DFT results

Compound; Symmetry; System; Method; Remark; Result
platinum indium phosphide Pt4InP; P4/mmm; neutral vacancy on the In sublattice (V_In), 24-atom cell; PBEsol; -; density of states within about 0.4 eV of the Fermi level 0.379 states/eV per atom
tantalum vanadium selenide Ta3VSe10; Pm; -; r2SCAN+D3(BJ); -; mean electron effective mass 1.16 electron masses
Ti4Nb2Ni9; Cm; -; r2SCAN; -; "density 7.819 g/cm³; mean distance to the nearest neighbour 2.485 Å; lattice constant a 8.292 Å; lattice constant b 10.90 Å; lattice constant c 5.901 Å; β of the conventional cell 133.8 °"
SmRh2B2C; I4/mmm; (100) surface, 3.8 Å film; PBEsol+DMFT; 4f levels left out; calculated band gap 0.00 eV
orthorhombic perovskite scandium aluminate; -; Sr dopant on a Sc site (Sr_Sc), 1 in 8; r2SCAN+rVV10; -; substitution energy 5.33 eV
magnesium nickel germanide MgNi6Ge6; P6/mmm; (10-11) face, 11.4 Å film; PBEsol; -; surface energy 1.25 J/m²
zirconium vanadium telluride ZrVTe4; -; neutral vacancy on the Zr sublattice (v_Zr) in a sheet, 36-atom cell, from the pure elements; PBEsol; -; formation energy 3.85 eV
monoclinic ferric arsenate; -; (0 0 1) face, 11.0 Å film; HISS; not the ground state; calculated band gap 1.56 eV